{"formula": "ordered Rb0.5K0.5C", "sg": "No. 62", "xc": "r²SCAN", "energy of formation [eV per atom]": 0.1}